First-principles data

gaseous Ru(NMe2)2⁺, doublet, cation of: bis(dimethylamido)ruthenium / ωB97X-D3(BJ) / Hirshfeld charge on the Ru atom 0.65 e / Hirshfeld charge on each dimethylamido ligand 0.18 e / Hirshfeld spin population on the Ru atom 0.92 / Hirshfeld spin population on each dimethylamido ligand 0.04
amorphous In-Zn mixed oxide with a molar In-to-Zn ratio of 5:1, O atom (bonded to 3 In and 1 Zn at 1.99 to 2.27 Å), sample 2, generated by quenching, no defect introduced / r2SCAN with semicore states (remark: such values missed their lab check; a learned potential made the glass) / quadrupole coupling C_Q of ¹⁷O 2.19 MHz
trigonal Ta2C (space group #164), ruthenium diffusion via vacancies, occupying the Ta lattice site, associated with a missing Ta atom / optB86b-vdW on r2SCAN geometries (remark: the same calculation in r2SCAN missed its lab check; a structure wasn't relaxed in its final electronic state) / activation energy of diffusion at a fixed vacancy concentration 2.40 eV
fluorinated wurtzite ZnO(10-10), with 11.9 F per nm², reaction Zn(HCOO)2* → Zn vacancy + Zn(HCOO)2(g) at a top Zn atom (originally bonded to 4 F and 1 O), 1.34 nm² cell / ωB97M-V//r2SCAN+rVV10 (remark: not checked against measurements; the surface is metastable, as it has a lower form) / desorption energy of the etch product 3.01 eV